DFT results

crystal; symmetry; functional; result
Ba1 Mg4 Zn4; P4_2/nmc; r2SCAN; "Im ε_inter at ħω = 3 eV 8.4; Im ε_inter at ħω = 5 eV 2.1"
Co4 Sc1 Sn1; F-43m; r2SCAN; "Im ε_inter at ħω = 0.5 eV 31; Im ε_inter at ħω = 0.75 eV 34; Im ε_inter at ħω = 1 eV 31; Im ε_inter at ħω = 1.25 eV 30; Im ε_inter at ħω = 1.5 eV 37; Im ε_inter at ħω = 2 eV 38"
HfZr2Ti; I-4m2; r2SCAN; "Im ε_inter at ħω = 3 eV 14; Im ε_inter at ħω = 5 eV 7.6"
Y3Te2S; C2/m; r²SCAN+rVV10; "Im ε_inter at ħω = 0.5 eV 43; Im ε_inter at ħω = 0.75 eV 26; Im ε_inter at ħω = 1 eV 20; Im ε_inter at ħω = 1.25 eV 14; Im ε_inter at ħω = 1.5 eV 17; Im ε_inter at ħω = 2 eV 7.8"
Au1 Ga4 La2 Pt3; P-4m2; r2SCAN; "Im ε_inter at ħω = 0.5 eV 97; Im ε_inter at ħω = 0.75 eV 56; Im ε_inter at ħω = 1 eV 38; Im ε_inter at ħω = 1.25 eV 27; Im ε_inter at ħω = 1.5 eV 18; Im ε_inter at ħω = 2 eV 12"
Ni1 Pt6 Si2; C2/m; r2SCAN; "Im ε_inter at ħω = 3 eV 12; Im ε_inter at ħω = 5 eV 7.6"
La4 N3 S1; R-3m; r2SCAN; "Im ε_inter at ħω = 0.5 eV 14; Im ε_inter at ħω = 0.75 eV 21; Im ε_inter at ħω = 1 eV 5.8; Im ε_inter at ħω = 1.25 eV 1.8; Im ε_inter at ħω = 1.5 eV 0.42; Im ε_inter at ħω = 2 eV 0.23"
N3 Nb2; Pnma; r2SCAN; "Im ε_inter at ħω = 0.5 eV 7.9; Im ε_inter at ħω = 0.75 eV 5.6; Im ε_inter at ħω = 1 eV 3.6; Im ε_inter at ħω = 1.25 eV 10; Im ε_inter at ħω = 1.5 eV 8.5; Im ε_inter at ħω = 2 eV 8.6"
Y2Ag3Zn; Fmmm; r2SCAN; "Im ε_inter at ħω = 0.5 eV 79; Im ε_inter at ħω = 0.75 eV 53; Im ε_inter at ħω = 1 eV 35; Im ε_inter at ħω = 1.25 eV 23; Im ε_inter at ħω = 1.5 eV 18; Im ε_inter at ħω = 2 eV 9.0"
Au2 La3 Rh1; C2/m; r2SCAN; "Im ε_inter at ħω = 0.5 eV 44; Im ε_inter at ħω = 0.75 eV 33; Im ε_inter at ħω = 1 eV 35; Im ε_inter at ħω = 1.25 eV 38; Im ε_inter at ħω = 1.5 eV 37; Im ε_inter at ħω = 2 eV 11"
Ir1 Ni1 Rh2; P4mm; r2SCAN; "Im ε_inter at ħω = 0.5 eV 211; Im ε_inter at ħω = 0.75 eV 120; Im ε_inter at ħω = 1 eV 75; Im ε_inter at ħω = 1.25 eV 54; Im ε_inter at ħω = 1.5 eV 44; Im ε_inter at ħω = 2 eV 30"
Co1 Nb1 Te2; P2_1/c; r²SCAN+rVV10; "Im ε_inter at ħω = 3 eV 13; Im ε_inter at ħω = 5 eV 9.4"
Ag2 Au1 Ca4 In1; R-3m; r2SCAN; "Im ε_inter at ħω = 3 eV 7.9; Im ε_inter at ħω = 5 eV 4.4"
Sc3NiRh2Sn3; P-62m; r2SCAN; "Im ε_inter at ħω = 0.5 eV 28; Im ε_inter at ħω = 0.75 eV 8.0; Im ε_inter at ħω = 1 eV 8.5; Im ε_inter at ħω = 1.25 eV 30; Im ε_inter at ħω = 1.5 eV 25; Im ε_inter at ħω = 2 eV 21"
Ag1 Cu6 Ga1; P-6m2; r2SCAN; "Im ε_inter at ħω = 3 eV 7.8; Im ε_inter at ħω = 5 eV 5.7"
Cu4 Ho3 Sn4; C2/m; r2SCAN; "Im ε_inter at ħω = 0.5 eV 29; Im ε_inter at ħω = 0.75 eV 22; Im ε_inter at ħω = 1 eV 18; Im ε_inter at ħω = 1.25 eV 17; Im ε_inter at ħω = 1.5 eV 24; Im ε_inter at ħω = 2 eV 17"